Compound; Space group; Case; Theory; Result
Cs3IrF6; C2/m; (010) surface, 12.8 Å film; HSE06; "mean nearest-neighbour distance 2.286 Å; geometric slab thickness excluding atomic radii 12.04 Å; minimum distance between any two atoms 1.989 Å"
AgAuCuSn(001) slab; P2_1/m; 10.4 Å film; r2SCAN; "mean nearest-neighbour distance 2.716 Å; geometric slab thickness excluding atomic radii 9.791 Å; minimum distance between any two atoms 2.675 Å"
ScTeSe4; C2/m; two-dimensional structure, 1 layer; r²SCAN+D3(BJ); "mean nearest-neighbour distance 2.705 Å; vertical distance between the top and bottom atoms 3.243 Å; lattice parameter a 3.748 Å; b 6.730 Å"
Zr5Ag(101) slab; P4/mmm; 6.1 Å film; r2SCAN; "mean nearest-neighbour distance 2.987 Å; geometric slab thickness excluding atomic radii 4.891 Å; minimum distance between any two atoms 2.891 Å"
MnPd2Sn; Fm-3m; (110) surface, 8.9 Å film; r2SCAN; "mean nearest-neighbour distance 2.701 Å; geometric slab thickness excluding atomic radii 7.094 Å; minimum distance between any two atoms 2.653 Å"
La3ZnIn2; P-3m1; (10-10) surface, 14.1 Å film; r2SCAN; "mean nearest-neighbour distance 3.260 Å; geometric slab thickness excluding atomic radii 12.62 Å; minimum distance between any two atoms 3.120 Å"
lanthanum diselenide(001) slab; P2_1/c; 4.2 Å film; r2SCAN; "mean nearest-neighbour distance 2.727 Å; geometric slab thickness excluding atomic radii 3.268 Å; minimum distance between any two atoms 2.408 Å"
Sr2Sb2Te(101) slab; I4/mmm; 16.6 Å film; r2SCAN; "mean nearest-neighbour distance 3.174 Å; geometric slab thickness excluding atomic radii 15.39 Å; minimum distance between any two atoms 2.913 Å"
yttrium nickel borocarbide(100) slab; I4/mmm; 5.3 Å film; r2SCAN; "mean nearest-neighbour distance 1.824 Å; geometric slab thickness excluding atomic radii 3.733 Å; minimum distance between any two atoms 1.447 Å"
Au3Cu2Ge(110) slab; P4/mmm; 8.8 Å film; r2SCAN; "mean nearest-neighbour distance 2.655 Å; geometric slab thickness excluding atomic radii 6.860 Å; minimum distance between any two atoms 2.597 Å"
vanadium monosulfide(11-20) slab; P-6m2; 10.9 Å film; PBEsol; "mean nearest-neighbour distance 2.331 Å; geometric slab thickness excluding atomic radii 9.691 Å; minimum distance between any two atoms 2.292 Å"
ordered Zr0.5Ti0.5Pd; -; (110)-oriented film, about 13 Å thick (on the ordered crystal's own axes), with Zn for the outermost Pd; PBEsol; "mean nearest-neighbour distance 2.703 Å; vertical distance between the top and bottom atoms 10.87 Å; nearest-neighbour distance from a substitution site to the rest of the slab 2.668 Å"